DFT results

MnRuAs [P-62m] by LAK → magnetic moment 1.37 μB/atom; vs experimental value: saturation moment per atom = 1.3 μB (Fe2P type)
Cs₂TiF₆ (cesium hexafluorotitanate) [P3̄m1, #164], -1.5% biaxial strain in the (0001) plane by PET-OMat-S+D3(BJ) (machine-learned potential) → E(ε) − E(0) 1.584 meV/atom, mean in-plane stress σ∥ (positive = tensile) -0.904 GPa
AuAsP₂O₇ [C2, #5] by GGA-PBEsol → ΔHf -1.53 eV/atom
ScGa₃Al₂N₆ (scandium gallium aluminum nitride) [P3m1, #156] by GGA-PBE → lattice parameter a 3.230 Å, cell length c 15.73 Å, theoretical density 4.583 g/cm^3, average nearest-neighbor distance 1.950 Å, d_min(Ga–first shell) 1.965 Å, distance from gallium to the furthest atom in its first coordination sphere 1.990 Å
Sr₂N (strontium subnitride) [R3̄m, #166] by revPBE (remark: doubtful: it includes the strain energy of another functional's geometry) → ΔHf -0.41 eV/atom
KNbO₃ (potassium niobate) [Pm3̄m, #221] by HSE06@PBE → calculated smallest direct gap 4.042 eV
LaRu3GeSi [P6/mmm] by GGA-PBE (remark: doubtful: it includes the strain energy of another functional's geometry) → ΔE vs. P6̄c2 order -6.408 meV/atom
Li₂TaPO₆ [R3̄, #148] by GGA-PBE → hole effective mass mh* harmonically averaged over directions 2.610 m_0, Hill-averaged shear modulus GH 125.0 GPa, aggregate Young's modulus Y (VRH) 306.0 GPa, elastic tensor component C11 343.0 GPa, elastic tensor component C12 57.35 GPa